Task: estimate the r²SCAN result for a B vacancy defect complexed with N-site C in zinc-blende boron nitride (charge 0, C3v symmetry, atom: the defect's C, with 3 B as neighbours).
Answer: single-atom (Einstein) wavenumber (stiffest axis, with all other atoms held) 980 cm-1, single-atom (Einstein) wavenumber (middle axis, with all other atoms held) 974 cm-1 and single-atom (Einstein) wavenumber (softest axis, with all other atoms held) 580 cm-1

Q: What does HSE06 at r²SCAN's lattice give for O-site S in alpha-alumina in R$\bar{3}$c, no. 167 (charge 0, C2 symmetry, atom: the defect's S, with 4 Al as neighbours)?
A: The single-atom (Einstein) wavenumber (stiffest axis, with all other atoms held) is 584 cm-1.